Calculated properties

An O atom (of a hydroxyl; neighbours In at 2.11 Å (which has 5 O), Zn at 2.17 Å (4 O), Zn at 2.19 Å (4 O); H at 0.973 Å; 0.97 Å from the defect) at interstitial H (charge +1; as a hydroxyl; nearest metals In at 2.6 Å, Zn at 2.7 Å, Zn at 2.7 Å, Zn at 2.7 Å and Ga at 3.3 Å) in low-density amorphous InGaZnO₄ (5.24 g/cm³) was studied in LAK ΔSCF on r2SCAN geometries (remark: a learned potential made the glass; without the cell's charged background, about 0.2 eV higher per unit of positive charge), where its E_B(O 1s) − ⟨E_B(O 1s, defect-free film)⟩ equals 2.14 eV.

Within r2SCAN-D4//ωB97X-D3(BJ), the gas-phase ion-pair formation e⁻ + AlH2(tBu) → AlH(tBu)⁺ + H⁻ + e⁻ (remark: not checked against measurements) is found to have a thermochemical threshold at 0 K of 9.24 eV.

Within rev-vdW-DF2, the reaction CHCHCCHCH* → CHCHC* + C2H2* on Si-terminated PtSi(011) (axes b < a < c) is found to have a C···C distance in the TS, breaking bond of 2.16 Å, an abs(ν_imag) at the TS, rigid slab of 422 1/cm, a transition-state net Bader charge of the adsorbate of -2.40 e and an E_ZPE(TS) − E_ZPE(IS) of -0.11 eV.

Within scalar-relativistic PBE0, a single gas-phase pair of neutral Fe and W atoms (zero of energy at infinitely separated atoms, lowest electronic state obtained) (remark: not checked against measurements) is found to have an E_int at R = 0.3 Å of 10521.3 eV, an E_int at R = 0.35 Å of 6969.8 eV, an E_int at R = 0.4 Å of 4708.3 eV, an E_int at R = 0.45 Å of 3272.2 eV, an E_int at R = 0.5 Å of 2338.8 eV and an E_int at R = 0.6 Å of 1257.8 eV.

Within r2SCAN on r2SCAN+rVV10 geometries, a surface Ru atom (bonded to H, O and 9 Ru; 1.1 Å below the adsorbate-free surface's top heavy atom; one of 2 alike) beside reacted B2H6 (split into B2H5 (on Ru) and H (on Ru)) on Ru(0001), with a quarter layer of O in hcp hollows (2×2) (coverage 0.99 per nm²) (remark: other products may be lower) is found to have a Bader charge on Ru in the ground state of 0.28 e and a final-state partial charge on Ru from Bader analysis, including the charge of the core hole of -0.04 e.

The reaction O-SiCl3* + H2O → O-SiCl2(OH)* + HCl (co-reactant's ligand exchange; following O-H* + SiCl4 → O-SiCl3* + HCl; the grafted Si is bonded to one O of the surface) on α-cristobalite SiO₂(101) surface with a single-silanol density of 4.9 nm⁻² (1.63 nm² surface cell) was studied in HSE06-D3(BJ)//r2SCAN+rVV10 (remark: r2SCAN+rVV10 missed its lab check on barriers; a higher saddle may lie on the way), where its activation energy from the adsorbed state equals 0.80 eV, its saddle-point energy relative to the separated reactants equals 0.07 eV and its reverse activation energy from the adsorbed products equals 0.87 eV.

Within LDA on r2SCAN+rVV10 geometries, a KNbO₃(001) thin-film capacitor (polar tetragonal P4mm phase) with Ru-terminated RuAl(001) electrodes at zero bias (short circuit) (monodomain ferroelectric of 17 cation planes with NbO₂ terminations, CsCl-type RuAl epitaxially strained to it, atomically sharp interfaces) (remark: the same calculation in r2SCAN+rVV10 missed its lab check; the electrode is strained by up to 5.8%; sensitive to the k-mesh; carriers spilled into the film in r2SCAN+rVV10, so barriers and fields reflect a pinned band edge, not the interface; includes any change in the interface's bonding) is found to have a change in electron barrier height on polarisation reversal (pointing away from the electrode minus towards it) of 0.72 eV.

Within GGA-PBEsol, the Σ41 (910)[001] symmetric tilt grain boundary in bcc Mo (remark: the same calculation in r2SCAN missed its lab check; may depend on the cell's size) is found to have an E_GB of 1.530 J/m^2.

An In atom (with a share of the trapped electrons; neighbours O at 2.08, 2.09, 2.24 and 2.29 Å; nearest metal Zn at 2.58 Å; 1.68 Å from the defect) at an O vacancy (charge 0; the missing O was bonded to 3 In and 1 Zn; nearest metals In at 1.7 Å, Zn at 1.8 Å, In at 2.2 Å, In at 3.0 Å and In at 3.3 Å) in amorphous indium zinc oxide with an atomic In:Zn ratio of 2:1 was studied in r²SCAN (remark: a learned potential made the glass; it may ionize in a larger cell), where its sphere-projected s population difference for the same atom (defective minus defect-free) equals 0.12.

Si-doped polar orthorhombic HfO₂ (Pca2₁) with Si on 6.25% of cation sites ((111) film, +1% biaxial strain, Hf₃₀Si₂O₆₄ SQS cell, homogeneous polarization switching with polar and spacer layers interchanged) was studied in GGA-PBEsol (remark: not checked against measurements), where its transition-state energy for polarization switching, relative to the initial polar state equals 30.7 meV per formula unit, its energy difference between the reversed and initial states at fixed dopant positions equals 0.0 meV per formula unit and its ½ΔP on switching, c-axis component equals 38.5 μC/cm2.

PF₃ adsorbed on PF₃-covered Rh(111) (initial coverage 3.0 per nm²) (surface cell area 1.01 nm²) was studied in r2SCAN+rVV10//rev-vdW-DF2 (remark: the same calculation in rev-vdW-DF2 missed its lab check on clean surfaces; the slab's lower magnetic state isn't used), where its adsorption energy E_ads (negative = bound) equals -2.38 eV and its adsorption energy penalty vs. the clean surface (positive = weaker binding) equals -0.11 eV.

Within r2SCAN+rVV10, tetrakis(ethylmethylamido)hafnium adsorbed on clean a-HfO₂ surface (1.19 nm² supercell) (remark: crowded by its periodic images; one patch of a glass that a learned potential made; the adsorbed molecule has a nearly broken bond) is found to have a nearest-neighbor distance from the molecule's N to surface Hf of 2.17 Å, a nearest-neighbor distance from the molecule's Hf to surface O of 2.19 Å, an adsorption-induced elongation of the molecule's longest-stretched Hf-N bond of 22 % and an adsorbate net charge from Bader analysis of 0.12 e.